With HSE06, we obtain for an O dangling bond (backed by one Si) near the interface of SiO2 on Si0.75Ge0.25(001) strained to Si (5.3 Å into the amorphous SiO2 from interface 1, total charge 0, reaction: O-H → bare O + H on a nearby anion) (remark: one path at one site in one model; not checked against measurements) a forward barrier height of 2.92 eV, a reverse reaction barrier of 0.44 eV and an energy change of the reaction (products minus reactants) of 2.48 eV.
With r2SCAN+rVV10, we obtain for a Si-centred dangling bond with O₂Si back-bonds near the interface of SiO2 on Si(001), model #2 (0.9 Å into the amorphous SiO2 from interface 1, total charge 0, reaction: Si-H + H2O → Si-OH + H2) (remark: one path at one site in one model; not checked against measurements) a forward barrier height of 1.45 eV.
Calculations on a C DB with three Si nearest neighbours near the interface of SiO2/4H-SiC, polar faces (0.8 Å into the 4H-SiC from interface 2, the C face, (000-1), of 4H-SiC against SiO2, total charge 0, reaction: C-H → bare C + H in a nearby bond) with HISS (remark: one path at one site in one model; the same calculation in HSE06 missed its lab check) yield a forward barrier height of 3.90 eV, a reverse reaction barrier of 0.27 eV and an energy change of the reaction (products minus reactants) of 3.63 eV.